Calculated properties

Task: estimate the r²SCAN+rVV10 result for a surface O atom (bonded to Cl of the adsorbate; accepting an H bond from O; 0.3 Å below the adsorbate-free surface's top heavy atom) beside reacted ClF3 (split into ClFO (with O from the slab, with no bond to the surface) and 2 × F (on Al)) on amorphous Al2O3 with 7.2 OH per nm² (coverage 0.90 per nm²) (remark: one small patch, and a learned potential made the glass; the surface is metastable, as it has a lower form; other products may be lower).
Answer: interatomic distance of the O-Cl bond (substrate to adsorbate) 1.52 Å and H···acceptor distance of the hydrogen bond accepted from O 1.54 Å